First-principles data

At the r²SCAN level, Zr2CCl2 in P-3m1 (spin-orbit: if heavy) shows a lowest principal value of ρ_e-ph at 300 K from r2SCAN with any correction for spin-orbit interaction of 41.82 μΩ·cm, a r2SCAN electrical resistivity anisotropy ratio (max/min, including any SOC correction) of 323.80, a Ziman resistivity ρ_e-ph at T = 77 K (r²SCAN plus SOC correction, if any) of 6.45 μΩ·cm, a d ln ρ_e-ph/dT at T = 300 K (r2SCAN, SOC-corrected where applicable) of 0.410 % per K, a Drude relaxation time at 300 K (r2SCAN, with any spin-orbit correction) of 10.9 fs and an unscreened plasma frequency ω_p from the r²SCAN functional of 2.67 eV.
At the r²SCAN level, orthorhombic Ti₂MoGeC in Cmcm, no. 63 (spin-orbit: if heavy) shows a lowest principal value of ρ_e-ph at 300 K from r2SCAN with any correction for spin-orbit interaction of 40.28 μΩ·cm, a r2SCAN electrical resistivity anisotropy ratio (max/min, including any SOC correction) of 2.10, a Ziman resistivity ρ_e-ph at T = 77 K (r²SCAN plus SOC correction, if any) of 5.87 μΩ·cm, a d ln ρ_e-ph/dT at T = 300 K (r2SCAN, SOC-corrected where applicable) of 0.404 % per K, a Drude relaxation time at 300 K (r2SCAN, with any spin-orbit correction) of 11.5 fs and a ħω_p (r2SCAN, incl. any SOC correction) of 2.87 eV.